cubic Hg₄N₆O₁₉Pb₂ (Fd3̄m) by r2SCAN meta-GGA → highest phonon frequency 1421 cm-1, mean phonon frequency 470 cm-1, Debye temperature of the mean phonon frequency 903 K, widest phonon gap 274 cm-1, zero point energy 87.5 meV/atom, isochoric specific heat at 298 K 0.325 J/(g K)
orthorhombic praseodymium tin sulfide Pr₂SnS₅ (Pbam) by r2SCAN meta-GGA (remark: may be too low, without LO-TO splitting) → highest phonon frequency 340 cm-1
Zr5Sn4 (P63/mcm) by r2SCAN meta-GGA → highest phonon frequency 253 cm-1, mean phonon frequency 145 cm-1, Debye temperature of the mean phonon frequency 278 K, widest phonon gap 0 cm-1, zero point energy 26.9 meV/atom, isochoric specific heat at 298 K 0.231 J/(g K)
monoclinic ClH₂O₆RbSe₂Zn (P2/c) by r2SCAN meta-GGA → highest phonon frequency 3157 cm-1, highest longitudinal phonon frequency at gamma 3155 cm-1, mean phonon frequency 513 cm-1, Debye temperature of the mean phonon frequency 984 K, widest phonon gap 1817 cm-1, zero point energy 95.3 meV/atom
triclinic bismuth oxide Bi₄O₇ (P1̄) by r2SCAN meta-GGA → highest phonon frequency 651 cm-1, mean phonon frequency 264 cm-1, Debye temperature of the mean phonon frequency 506 K, widest phonon gap 0 cm-1, zero point energy 49.1 meV/atom, isochoric specific heat at 298 K 0.245 J/(g K)
monoclinic strontium yttrium uranium phosphide Sr₃Y₂UP₆ (C2/m) by r2SCAN+rVV10 → highest phonon frequency 316 cm-1, highest longitudinal phonon frequency at gamma 315 cm-1, mean phonon frequency 185 cm-1, Debye temperature of the mean phonon frequency 355 K, widest phonon gap 41 cm-1, zero point energy 34.4 meV/atom
Cu3Mo2O9 (Pnma) by r2SCAN meta-GGA → highest phonon frequency 998 cm-1, highest longitudinal phonon frequency at gamma 998 cm-1, mean phonon frequency 362 cm-1, Debye temperature of the mean phonon frequency 694 K, widest phonon gap 90 cm-1, zero point energy 67.3 meV/atom
trigonal MoS₂Se₄V₂ (P3m1) by r2SCAN+rVV10 (remark: has imaginary modes; may be too low, without LO-TO splitting) → highest phonon frequency 455 cm-1
Dy6FeTe2 (P-62m) by r2SCAN+rVV10 → highest phonon frequency 215 cm-1, mean phonon frequency 100 cm-1, Debye temperature of the mean phonon frequency 192 K, widest phonon gap 49 cm-1, zero point energy 18.6 meV/atom, isochoric specific heat at 298 K 0.171 J/(g K)
trigonal AsMgO₆Pt (P3̄1c) by r2SCAN meta-GGA (remark: may be too low, without LO-TO splitting) → highest phonon frequency 714 cm-1
monoclinic bismuth ruthenium oxide Bi₂RuO₆ (C2/m) by r2SCAN meta-GGA (remark: has imaginary modes; may be too low, without LO-TO splitting) → highest phonon frequency 821 cm-1
alpha-cadmium indium selenide by r2SCAN+rVV10 → highest phonon frequency 239 cm-1, highest longitudinal phonon frequency at gamma 237 cm-1, mean phonon frequency 132 cm-1, Debye temperature of the mean phonon frequency 254 K, widest phonon gap 15 cm-1, zero point energy 24.6 meV/atom